Simulation summary

| crystal | functional | remark | harmonic free energy of adsorption at 10 Pa (200 °C) [eV] | harmonic free energy of adsorption at 10 Pa (300 °C) [eV] | harmonic free energy of adsorption at 10 Pa (400 °C) [eV] |
|---|---|---|---|---|---|
| MoOBr<sub>3</sub>/Mo(110) adsorption system | rev-vdW-DF2 | this method missed its lab check on binding energies | -4.40 | -4.09 | -3.79 |
| SiH<sub>3</sub>OC(CH<sub>3</sub>)(CHC(CH<sub>3</sub>)(O))* on Ni(111) | rev-vdW-DF2 | this method missed its lab check on binding energies; a lower, chelated state may have been missed; some starts fell apart, so it may be short-lived | 0.50 | 0.77 | 1.03 |
| HCHO adsorbed on the (110) facet of Mo<sub>5</sub>Si<sub>3</sub> with Si as the terminating layer | RPBE//rev-vdW-DF2 | the same calculation in rev-vdW-DF2 missed its lab check on binding energies | 0.32 | 0.59 | 0.86 |
| adsorbed SiBr<sub>3</sub>I on Si-terminated tetragonal WSi<sub>2</sub>(112) | r2SCAN+rVV10//rev-vdW-DF2 | the same calculation in rev-vdW-DF2 missed its lab check on binding energies; an adsorbate has partly split | 0.28 | 0.53 | 0.77 |
| MoOI adsorbed on Si-terminated hexagonal MoSi2(10-11) | optB88-vdW//rev-vdW-DF2 | the same calculation in rev-vdW-DF2 missed its lab check on binding energies | -4.12 | -3.81 | -3.51 |
| atomic I adsorbed on Si-terminated Mo3Si(110) | optB88-vdW//rev-vdW-DF2 | the same calculation in rev-vdW-DF2 missed its lab check on binding energies | -1.57 | -1.37 | -1.17 |
| SiHCl3 adsorbed on Si-terminated CoSi2(111) | r2SCAN+rVV10//rev-vdW-DF2 | the same calculation in rev-vdW-DF2 missed its lab check on binding energies | 0.78 | 1.02 | 1.25 |
| AlClF<sub>2</sub> adsorbed on the (100) facet of RuAl with Al as the terminating layer | RPBE//rev-vdW-DF2 | the same calculation in rev-vdW-DF2 missed its lab check on binding energies | -0.74 | -0.47 | -0.20 |
| SiF3CH3 adsorbed on Ru(0001) | r2SCAN+rVV10//rev-vdW-DF2 | the same calculation in rev-vdW-DF2 missed its lab check on binding energies | 0.68 | 0.90 | 1.11 |
| IrF<sub>3</sub>/Ir(111) adsorption system | optB88-vdW//rev-vdW-DF2 | the same calculation in rev-vdW-DF2 missed its lab check on binding energies | -2.77 | -2.48 | -2.19 |
| Rh(111) with adsorbed cyclo-CH<sub>2</sub>CH<sub>2</sub>CH<sub>2</sub>CHCH | rev-vdW-DF2 | this method missed its lab check on binding energies | -0.17 | 0.10 | 0.37 |
| NH<sub>3</sub>/RuSi(110) (CsCl-type, Ru/Si-terminated) | optB88-vdW//rev-vdW-DF2 | the same calculation in rev-vdW-DF2 missed its lab check on binding energies | 0.17 | 0.39 | 0.60 |